First-principles data

Bi2Pd9Mg (P4/mmm) was studied in DFT (r2SCAN), where its color coordinate L* equals 85, its a* equals -2, its CIELAB b* (+ yellow, − blue) equals 1 and its colour coordinate C* (CIELAB) equals 2. Within DFT (r2SCAN), Co3SrGe2 (P63/mmc) is found to have an unscreened intraband plasma energy of 3.44 eV, a lowest bare plasma energy over all polarisations of 1.21 eV, a position of the lowest plasmon resonance of 14.83 eV, a −ε′/ε″ (633 nm) of 0.23, a solar absorptivity of the opaque material of 45 % and a visible transmittance T_vis at a film thickness of 10 nm of 38 %. Within DFT (r2SCAN), RhLa4 (I41/amd) is found to have a logarithmic volume derivative of the magnetic moment of 3.00 and an inverse volume compressibility of 33.3 GPa. RaLaCo2O5 (C2/m) was studied in r2SCAN+U shifted to the HSE06 gap, where its refractive index along the c axis at 589 nm equals 2.26, its b-axis refractive index at 589 nm equals 2.32 and its refractive index for 589 nm light polarised parallel to the a-axis equals 2.50. Ni6Fe3Mn (P21/m) was studied in DFT (r2SCAN), where its local magnetic moment on Mn equals 3.54 Bohr magnetons. Within DFT (r2SCAN), AuZn15 (P-6m2) is found to have an unscreened intraband plasma energy of 6.97 eV, a lowest bare plasma energy over all polarisations of 6.60 eV, a position of the lowest plasmon resonance of 12.22 eV, a −ε′/ε″ (633 nm) of 0.48, a solar absorptivity of the opaque material of 22 % and a visible transmittance T_vis at a film thickness of 10 nm of 7 %. Ba2Ag3AuBi4 (P-4m2) was studied in r2SCAN+rVV10, where its 5d-projected local density of states at the Fermi level per eV per barium atom equals 0.27, its 4d-projected local density of states at the Fermi level per eV per silver atom equals 0.078, its 5d-projected local density of states at the Fermi level per eV per gold atom equals 0.14, its 6s-projected local density of states at the Fermi level per eV per bismuth atom equals 0.021 and its 6p-projected local density of states at the Fermi level per eV per bismuth atom equals 0.54. Within DFT (r2SCAN), In4HfMg3 (I4/mmm) is found to have an EFG Vzz (Hf) of -2.87 ×10²¹ V/m², a Hf-site field-gradient asymmetry parameter of 0.00, a size of the Hf NMR quadrupolar coupling CQ of 234 MHz, a highest Hf NQR frequency of 50.2 MHz, an EFG Vzz (In) of 8.82 ×10²¹ V/m² and an In-site field-gradient asymmetry parameter of 0.90. In2Ni6Sc3 (Im-3m) was studied in DFT (r2SCAN), where its number of 5p electrons per indium atom in filled states equals 2.7 and its centre of gravity of the occupied In 5p states with respect to the Fermi energy equals -3.24 eV. Sc5Ni4Ga (P4/mmm) was studied in DFT (r2SCAN), where its imaginary part of the interband dielectric function at 0.5 eV equals 56, its imaginary part of the interband dielectric function at 0.75 eV equals 27, its imaginary part of the interband dielectric function at 1 eV equals 16, its imaginary part of the interband dielectric function at 1.25 eV equals 13, its imaginary part of the interband dielectric function at 1.5 eV equals 9.3 and its imaginary part of the interband dielectric function at 2 eV equals 10. Am4Ti4O9S4 (Cm) was studied in DFT (r2SCAN), where its magnetic moment per atom equals 0.00 μ_B/atom. Within DFT (r2SCAN), Ba3TiNb4O15 (Pc) is found to have a number of 2p electrons per oxygen atom in filled states of 5.0 and an oxygen 2p band centre (filled states only, valence band top at zero) of -2.28 eV. Within DFT (r2SCAN), GaZn2Fe6 (C2/m) is found to have an EFG Vzz (Zn) of -2.15 ×10²¹ V/m², a Zn-site field-gradient asymmetry parameter of 0.51, a size of the Zn NMR quadrupolar coupling CQ of 6.33 MHz, a highest Zn NQR frequency of 1.82 MHz, an EFG Vzz (Ga) of -4.10 ×10²¹ V/m² and a Ga-site field-gradient asymmetry parameter of 0.14. Within DFT (r2SCAN), LuLiOSe (P4/nmm) is found to have a density of states effective mass for electrons of 0.96 m0, a Nc at 300 K of 2.4e+19 cm⁻³, an energy of the next conduction band above the lowest one of 0.00 eV, a hole effective mass mh* of 0.68 m0, a density of states effective mass of holes of 3.2 m0 and a hole effective density of states (Nv) at 300 K of 1.4e+20 cm⁻³. Within r2SCAN+rVV10, NpLi2SbTe4 (P2/m) is found to have a size of the spin moment per neptunium atom with spin-orbit interaction included of 3.69 Bohr magnetons. Bi2Au2Ba (P21/m) was studied in r2SCAN+rVV10, where its 5d-projected local density of states at the Fermi level per eV per barium atom equals 0.27, its 5d-projected local density of states at the Fermi level per eV per gold atom equals 0.10, its 6s-projected local density of states at the Fermi level per eV per bismuth atom equals 0.021 and its 6p-projected local density of states at the Fermi level per eV per bismuth atom equals 0.48. Within hybrid DFT (HSE06), Rb2LiAgF6 (Fm-3m) is found to have a theoretical bandgap energy of 2.67 eV. ZnFe3C (R-3m) was studied in DFT (r2SCAN), where its 3d-projected local density of states at the Fermi level per eV per iron atom equals 0.48, its 3d-projected local density of states at the Fermi level per eV per zinc atom equals 0.008 and its 2p-projected local density of states at the Fermi level per eV per carbon atom equals 0.054. Within DFT (r2SCAN), Pd2YGe2 (P4/nmm) is found to have an enthalpy of formation of -0.80 eV per atom. CuAuIn2 (Amm2) was studied in DFT (r2SCAN), where its volume equals 19.4 Å3/atom. RuNiFeTa (Pmmm) was studied in DFT (r2SCAN), where its size of the spin moment per tantalum atom with spin-orbit interaction included equals 0.26 Bohr magnetons, its size of the spin moment per iron atom with spin-orbit interaction included equals 2.66 Bohr magnetons, its size of the spin moment per nickel atom with spin-orbit interaction included equals 0.19 Bohr magnetons, its size of the spin moment per ruthenium atom with spin-orbit interaction included equals 0.31 Bohr magnetons and its total spin magnetic moment with spin-orbit coupling equals 2.65 μB per formula unit. RhNiFe (I4mm) was studied in DFT (r2SCAN), where its EFG Vzz (Fe) equals 1.74 ×10²¹ V/m², its Fe-site field-gradient asymmetry parameter equals 0.00, its EFG Vzz (Ni) equals -3.64 ×10²¹ V/m², its Ni-site field-gradient asymmetry parameter equals 0.00, its size of the Ni NMR quadrupolar coupling CQ equals 14.3 MHz and its highest Ni NQR frequency equals 7.14 MHz. Zn9Rh2Ca3 (Immm) was studied in DFT (r2SCAN), where its modulus of rigidity equals 30.1 GPa, its modulus of elasticity equals 79.1 GPa, its Poisson's ratio ν equals 0.31, its density equals 6.10 g cm⁻³, its inverse volume compressibility equals 69.1 GPa and its A^U equals 0.93. Al3AgLa12 (P4/mmm) was studied in DFT (r2SCAN), where its mean atoms-in-molecules (AIM) charge on La equals 0.52 e, its mean atoms-in-molecules (AIM) charge on Ag equals -1.51 e and its mean atoms-in-molecules (AIM) charge on Al equals -1.58 e. Ni5Cu2Ga2 (C2/m) was studied in DFT (r2SCAN), where its mean Bader basin volume V_Bader of Ni equals 11.2 Å³, its mean Bader basin volume V_Bader of Cu equals 11.3 Å³ and its mean Bader basin volume V_Bader of Ga equals 11.7 Å³. Ba7Ca2Mn3V2O20 (R-3m) was studied in r2SCAN+U shifted to the HSE06 gap, where its refractive index extrapolated to infinite wavelength equals 2.04, its electronic dielectric constant equals 4.14, its refractive index at a wavelength of 589 nm equals 2.09, its zero-frequency electronic birefringence Δn(0) equals 0.086, its birefringence at 589 nm equals 0.099 and its Abbe value equals 25. Within DFT (r2SCAN), Au5Ca3 (P-62m) (remark: metallic, and in good metals electrons carry most of the heat) is found to have a K/μ of 2.56, a vl of 3.20 km/s, a S-wave velocity VS of 1.62 km/s, an average speed of sound of 1.82 km/s, a Debye temperature θD of 191 K and a minimum lattice thermal conductivity of 0.45 W/(m K). Within DFT (r2SCAN), Zn6IrZr2 (P-3m1) is found to have an EFG Vzz (Zr) of 6.31 ×10²¹ V/m², a Zr-site field-gradient asymmetry parameter of 0.00, a size of the Zr NMR quadrupolar coupling CQ of 26.8 MHz, a highest Zr NQR frequency of 8.05 MHz, an EFG Vzz (Zn) of -2.94 ×10²¹ V/m² and a Zn-site field-gradient asymmetry parameter of 0.16. Within r2SCAN+U shifted to the HSE06 gap, U3O6S2 (Amm2) is found to have a theoretical E_onset − Eg of 0.06 eV, a direct-transition absorption onset at α = 10 × 10⁴ cm⁻¹ of 1.80 eV, an α_direct at λ = 589 nm of 26 per μm and an ideal solar cell efficiency for a 0.5 μm thick absorber with direct absorption only of 30.2 %. ordered BaGa0.5Al3.5 (P-4m2) was studied in DFT (r2SCAN), where its real part of the relative permittivity at 633 nm equals 4.0 and its ε2 at 633 nm equals 33. CmCuZnP2 (P3m1) was studied in DFT (r2SCAN), where its imaginary part of the interband dielectric function at 3 eV equals 15 and its imaginary part of the interband dielectric function at 5 eV equals 11. ZnRhGd (Pnma) was studied in DFT (r2SCAN), where its modulus of rigidity equals 31.2 GPa, its modulus of elasticity equals 85.2 GPa, its Poisson's ratio ν equals 0.37, its density equals 9.51 g cm⁻³, its inverse volume compressibility equals 106 GPa and its A^U equals 0.66.